Si nitride Si-N bond cleavage by OH⁻ (Si(NH2)2F-NHSiH3 cluster, aqueous phase), 2 additional explicit water molecules, 1 M etchant, associative mechanism; ωB97M-V/C-PCM//B3LYP-D4 (remark: this method missed its lab check; ωB97M-V's Si-N barriers are far below those from measured etch rates); Gibbs energy barrier at 25 °C (largest rise from the reactants or any minimum reached first): 45.4 kJ/mol; log10 of the Eyring rate per bond in s⁻¹ (25 °C, 1 mol/L of etchant): 4.8